Calculated properties

Calculations on In substituting for Mn in MnHfO3 (R3c) (1 in 8) with B3LYP yield a computed largest gap near E$_F$ of 2.013 eV, a computed gap between the highest occupied and lowest unoccupied levels of 1.340 eV, a net magnetic moment of the simulation cell (spin only) of 4 μB and a largest local magnetic moment (spin contribution) of 4.053 μB.
Calculations on LiCuPO$_4$ (P$\bar{1}$) with PBE yield a computed largest gap near E$_F$ of 2.617 eV and a computed gap between the highest occupied and lowest unoccupied levels of 0.158 eV.
Calculations on a two-dimensional crystal of Cd$_2$AsPSe$_6$ with HSE06@PBE yield a computed largest gap near E$_F$ of 2.189 eV and a computed gap between the highest occupied and lowest unoccupied levels of 2.189 eV.
With B3LYP, we obtain for ordered W$_{0.5}$Mo$_{0.5}$Se$_{1.75}$Te$_{0.25}$ (P3m1) a computed largest gap near E$_F$ of 1.593 eV and a computed gap between the highest occupied and lowest unoccupied levels of 1.593 eV.
Calculations on I substituting for Te (next to 3 Bi and 3 Sn) in a sheet of SnBiSbTe4 (1 in 16) with PBE yield a computed largest gap near E$_F$ of 0.614 eV and a computed gap between the highest occupied and lowest unoccupied levels of 0.000 eV.
With PBE0, we obtain for BeZnO2 (P3m1) a computed largest gap near E$_F$ of 4.615 eV and a computed gap between the highest occupied and lowest unoccupied levels of 4.615 eV.
With RPBE, we obtain for an indium-for-zinc substitution (site 2 of 4) in Zn$_3$S$_2$Se (R3) (substituted fraction x = 1/12) (remark: doubtful: the moment doesn't fit the electron count, so bands are partly filled on this k-mesh) a computed largest gap near E$_F$ of 1.323 eV and a computed gap between the highest occupied and lowest unoccupied levels of 0.000 eV.
With PBEsol+D3, we obtain for neutral antisite phosphorus on the indium sublattice in ordered In$_{0.5}$Ga$_{0.5}$P (P3m1) (36 atoms/cell) a computed largest gap near E$_F$ of 0.235 eV and a computed gap between the highest occupied and lowest unoccupied levels of 0.071 eV. Experimentally, undoped In0.5Ga0.5P (alloy, F-43m) has a band gap of 1.9 eV (298 K, direct, random alloy (disordered Ga/In)).